Calculated properties

Compound  Case  Functional  Remark  Result
W(110) with a (2×1) array of threefold-coordinated O adatoms at a coverage of 0.5 ML  reaction Hf(NMe2)4 → C8H23HfN4* + H* (by C-H scission, on the surface's metal atoms; Hf(NMe2)4 = tetrakis(dimethylamido)hafnium) at a full inhibitor layer of aniline (bound by aniline → C6H6N* + ½ H2; 3.5 per nm²), less one molecule per cell,, 1.70 nm² supercell, gas pressure 10 Pa  transition-state theory on rev-vdW-DF2//r2SCAN+rVV10  not checked against measurements; with estimated vibrations  Arrhenius activation energy of the reaction from the adsorbed state at 250 °C 0.46 eV; log10 of the first-order rate constant for reaction of the adsorbed species, in s⁻¹, at 250 °C 3.6; log10 of the reactive sticking probability at 250 °C -7.9
pristine Co(0001)  reaction CoCp(CO)2 → Co(CO)2* + C5H5* (CoCp(CO)2 = dicarbonyl(cyclopentadienyl)cobalt) at a full inhibitor layer of (dimethylamino)trimethylsilane (bound by SiMe3(NMe2) → SiC5H14N* + ½ H2; 2.0 per nm²), 1.47 nm² supercell  r2SCAN+rVV10  not checked against measurements; other bonds change too; the inhibitors move aside, over an unknown barrier  ΔE, separated reactants → adsorbed products -0.95 eV
amorphous HfO2 with 6.7 OH per nm²  reaction O-H* + HfCl4 → O-HfCl3* + HCl at a full inhibitor layer of isopropanol (bound by iPrOH + OH* → C3H7O* + H2O; 5.0 per nm²), 1.19 nm² cell, gas at 10 Pa  transition-state theory on HSE06-D3(BJ)//r2SCAN+rVV10  not checked against measurements; from a constrained structure, not a true saddle; includes a rearrangement of the surface; one patch of a glass that a learned potential made; other bonds change too; with estimated vibrations  log10(net TOF / s⁻¹) at 150 °C, without competing reactions -22.5; log10(net TOF / s⁻¹) at 250 °C, without competing reactions -18.5; log10(net TOF / s⁻¹) at 350 °C, without competing reactions -15.7
Mo(110) with a (2×1) array of threefold-coordinated O adatoms at a coverage of 0.5 ML  tricarbonyl(trimethylenemethane)ruthenium adsorbed on a full inhibitor layer of (dimethylamino)trimethylsilane (bound by SiMe3(NMe2) → SiC3H9* + C2H6N*; 1.1 per nm²), 1.82 nm² supercell, gas pressure 10 Pa  transition-state theory on rev-vdW-DF2//r2SCAN+rVV10  not checked against measurements; with estimated vibrations  log10 θ_mol,eq (fractional, non-reactive) at 250 °C -9.2
pristine Ru(0001)  reaction Ru(EtCp)2 → C14H17Ru* + H* (by C-H scission; Ru(EtCp)2 = bis(ethylcyclopentadienyl)ruthenium) at a full inhibitor layer of (diethylamino)trimethylsilane (bound by SiMe3(NEt2) → SiC7H18N* + ½ H2; 1.9 per nm²), less one molecule per cell,, 1.57 nm² supercell  r2SCAN+rVV10  not checked against measurements; an unconfirmed saddle; the inhibitors move aside, over an unknown barrier  apparent activation energy relative to the separated reactants -1.56 eV; E_TS − E_IS, with the adsorbed state as initial state (IS) 0.82 eV; shift of the transition-state energy by the inhibitor, inhibited less uninhibited surface, each at its best site 0.74 eV
bare cubic TaN(100), distorted  reaction Ru(dmbd)(CO)3 → C9H9O3Ru* + H* (by C-H scission, with the H going to the surface's N; Ru(dmbd)(CO)3 = tricarbonyl(2,3-dimethylbutadiene)ruthenium), 1.54 nm² cell  optB88-vdW//r2SCAN+rVV10  r2SCAN+rVV10 missed its lab check on barriers; a structure isn't fully relaxed; includes a rearrangement of the surface; its electronic state is in doubt; the adsorbed molecule has a nearly broken bond; the ideal slab's distortion is peculiar to this cell  E_TS − E_IS, with the adsorbed state as initial state (IS) 1.88 eV
amorphous SiO2 with 4.1 OH per nm²  reaction O-H* + HfCp(NMe2)3 → O-Hf(C5H5)(NMe2)2* + HNMe2 (HfCp(NMe2)3 = (cyclopentadienyl)tris(dimethylamido)hafnium) at a full inhibitor layer of (dimethylamino)dimethyl(octyl)silane (bound by SiMe2(nOct)(NMe2) + H* → SiC10H23* + C2H7N; 2.8 per nm²), less one molecule per cell,, 1.45 nm² cell, gas at 10 Pa  transition-state theory on HSE06-D3(BJ)//r2SCAN+rVV10  not checked against measurements; an unconfirmed saddle; one patch of a glass that a learned potential made; the reference layer relaxed to a lower form; the slab has a lower form; with estimated vibrations  Arrhenius activation energy of the reaction from the adsorbed state at 250 °C 1.13 eV; log10 of the first-order rate constant for reaction of the adsorbed species, in s⁻¹, at 250 °C -1.6; log10 of the reverse rate constant in s⁻¹ at 250 °C 5.9; log10 of the reactive sticking probability at 250 °C -13.2
TiN(111), with a full layer of O in the places of the next N, and H on one O in three, carrying the product of O-H* + Mo(NMe2)4 → O-Mo(NMe2)3* + HNMe2  H2 adsorbed, 0.93 nm² supercell  transition-state theory on rev-vdW-DF2//r2SCAN+rVV10  not checked against measurements; the precursor's own reaction is doubtful  Arrhenius activation energy E_a,des for desorption of the intact molecule, T = 250 °C 0.03 eV; log10 of the molecular desorption rate constant in s⁻¹ at 150 °C 12.7; log10 of the molecular desorption rate constant in s⁻¹ at 250 °C 12.8; log10 of the molecular desorption rate constant in s⁻¹ at 350 °C 12.9; log10 of the molecular desorption rate constant in s⁻¹ at 450 °C 12.9